Within TASK, a silicon vacancy near the interface between SiO2 and Si0.5Ge0.5(001) strained to the Si lattice (4.9 Å from interface 1 on the Si0.5Ge0.5 side, at a site with 2 Ge and 2 Si nearest neighbours) (remark: one site in one model; a nearby site is lower; a lower state of another sort isn't counted; the same calculation in HSE06 missed its lab check) is found to have a transition level above valence band of Si0.5Ge0.5 (-1/-2) of 0.27 eV.